Formula; Symmetry; System; Functional; Remark; Result
S2SeSr3; P-3m1, no. 164; -; PBEsol; -; me* 0.39 m_0
Al2Se5; I4/m, no. 87; biaxial ε∥ = -1%, (001) plane; PET-MAD-S 1.6 (machine-learned potential); -; "E_strain 0.683 meV/atom; avg. in-plane stress (+ = tension) -0.446 GPa"
gamma′-Ni3Al; Pm-3m; +2.4% biaxial strain in the (110) plane; EAM (force field); -; mean atomic volume 11.4 A^3/atom
CoIr2Ni; C2/m, no. 12; +1.5% [100] uniaxial strain; HSE06; -; "electronic DOS in a window of about ±0.2 eV centered on the Fermi energy 0.415 states/eV per atom; spin polarization P close to the Fermi level -23.54 %; maximum spin magnetic moment on a single atom 2.391 μ_B; E_strain 3.910 meV/atom; uniaxial stress (+ tensile, − compressive) 6.152 GPa"
Sc2AsO2; I4/mmm; -; r2SCAN; -; mean atomic volume 15.2 A^3/atom
Tl2AlGaS4; I-42m; -; SevenNet-l3i5 (machine-learned potential); without LO-TO splitting; highest-frequency Γ mode without LO–TO splitting 423 cm^-1
IrMnNbRu; F-43m, no. 216; -; HSE06; -; mean atomic volume 15.0 A^3/atom
Ni2O4Sn; Fd-3m, no. 227; keeping the Ni2GeO4 lattice; r2SCAN; -; maximum spin magnetic moment on a single atom 1.644 μ_B
FeNb2; P-3m1, no. 164; -; MACE-MPA-0 (machine-learned potential); -; "modulus of rigidity (Hill average) 51.88 GPa; E_Hill 143.1 GPa; elastic constant C11 254.7 GPa; elastic constant C12 153.3 GPa; elastic constant C13 169.8 GPa; elastic constant C33 279.1 GPa"
Al4GaN2P3; I-4m2, no. 119; biaxial ε∥ = +0.8%, (001) plane; SG4; -; mean atomic volume 15.6 A^3/atom
BaLaTe2; R-3m, no. 166; biaxial ε∥ = +1%, (0001) plane; HSEsol+SOC; -; mean atomic volume 36.9 A^3/atom
Ga2AlAs2P; Cm; -; HSE06; -; theoretical VBM–CBM gap 1.93 eV